First-principles data

formula & space group & system & method & remark & surface energy [J/m2] \\
\hline
cesium copper fluoride (CsCuF$_3$) & P4/mbm, No. 127 & (100) surface, 9.7 Å film & r2SCAN & doubtful & 0.31 \\